First-principles data

crystal  space group  system  method  remark  result
gas-phase reaction MoO2(Me-amd)2 → MoO(Me-amd)2 + O  -  Me-amd: N,N'-dimethylacetamidinato  r2SCAN-D4//PBE0-D3(BJ)  not checked against measurements  bond dissociation enthalpy (BDE) at 298 K 537.6 kJ mol⁻¹
surface step Al(CH3)3Cl* + TaCl4* → Al(CH3)2Cl* + Ta(CH3)Cl4* on the aluminum-terminated (110) face of Al3Ta  -  -  rev-vdW-DF2  this method missed its lab check; the program warned about an electronic state  activation energy Ea (reference: reactants adsorbed separately) 1.35 eV
wurtzite AlN co-doped with Be (25% of cation sites) and Si (25% of cation sites)  -  fully relaxed, single Al24Be12Si12N48 SQS  HSE06  the same calculation in r2SCAN+rVV10 missed its lab check  kt² 3.4 %
elementary step Si2H6(ads) + F(ads) → SiH3SiH2(ads) + HF(ads) on the Si-terminated (110) surface of Mo3Si  -  -  RPBE//rev-vdW-DF2  not checked against measurements; an adsorbate has partly split  energy of reaction with all species adsorbed separately 0.62 eV
alpha-quartz SiO2  P3221  vacancy of O, charge -1, spin 1/2, about C1 symmetry, nucleus: O with 2 Si at 1.61 Å, 3.88 Å from the atom with the most spin  HSE06  a lower, rearranged state exists  l = 1 component of the spin population in the atom's PAW sphere 0.001 electrons
cation-codoped polar orthorhombic ZrO2 containing Y (6.25% of cation sites) and Ta (6.25% of cation sites)  -  (001)-oriented film at 0% epitaxial strain, biaxial, one Zr28Y2Ta2O64 special quasirandom structure, uniform switching through the t-phase  r2SCAN  not checked against measurements; probably an upper bound  ferroelectric switching barrier 39.5 meV per formula unit
the gas-phase oxidative addition Ru(chd)(CO)2 + NH3 → RuH(NH2)(chd)(CO)2  -  chd: 1,3-cyclohexadiene  ωB97X-D3(BJ)  -  entropy of activation at 298 K with respect to the free reactants (singlet channel, 1 bar standard state) -153.3 J/(mol K); change in zero-point energy on going from the free reactants to the singlet transition state -3.2 kJ mol⁻¹
wurtzite GaN doped with Sc (33.3% of all cation sites), with the dopants restricted to alternating c-planes  -  unstrained Ga32Sc16N48 supercell  r2SCAN+rVV10  -  mean Sc charge state from Bader partitioning, positive for electron loss 1.88 e; mean Ga charge state from Bader partitioning, positive for electron loss 1.64 e; mean N charge state from Bader partitioning, positive for electron loss -1.72 e
Al solute atom at the [001] symmetric tilt Σ5 (210) grain boundary in face-centred cubic Cu  -  0.86 nm² per solute atom  r2SCAN  not checked against measurements  solute energy at the fracture surface, left in place after cleavage, relative to substitutional solution in bulk Cu (negative = segregates) -0.02 eV
the reaction SiF4* → SiF3* + F* on Si/Ti-terminated Ti5Si3(0001)  -  -  RPBE//rev-vdW-DF2  not checked against measurements; the program warned about an electronic state; its magnetic state may differ from rev-vdW-DF2's  energy of reaction with all species adsorbed separately -1.35 eV
AlNi  Pm-3m, No. 221  freestanding (110) thin film (t = 0.61 nm), 3-atomic-layer slab, ordered O adsorption on the top side at 8.6 × 10¹⁴ atoms/cm², conduction along [001] at 300 K, site-projected within atomic spheres  r2SCAN  -  proportion of the total ballistic conductance G_bal in the oxygen adlayer 3.9 %; relative contribution of atomic layer 1 from the top (aluminum and nickel) to the ballistic conductance 29.7 %; relative contribution of atomic layer 2 from the top (aluminum and nickel) to the ballistic conductance 28.7 %; relative contribution of atomic layer 3 from the top (aluminum and nickel) to the ballistic conductance 37.7 %
amorphous InGaZnO4 (a-InGaZnO4)  -  O atom (bonded to 1 In, 1 Ga and 2 Zn; 2.54 Å from the defect) at interstitial H (charge -1; as H on metal; nearest metals Ga at 1.8 Å, In at 1.9 Å, Ga at 2.7 Å, Zn at 3.0 Å and In at 3.1 Å)  LAK on r2SCAN geometries  such values missed their lab check; a learned potential made the glass; usually not the lowest form at this charge  ¹⁷O C_Q -2.28 MHz